Simulation summary

At the DFT-PBEsol level, In₃Sr₇N₂(151) surface (Cmmm, No. 65) shows a surface energy of 0.6 J/m².